Al4ScTa2 (I4/mmm, No. 139), tungsten dopant on a scandium site (W_Sc), 1/4 substitution by DFT-PBEsol => density of states within about 0.4 eV of the Fermi level 0.458 states/eV per atom
CaMg14Hf (P4/mmm), neutral Mg vacancy (site 2 of 5), 32-atom cell by mTASK => density of states within about 0.4 eV of the Fermi level 0.470 states/eV per atom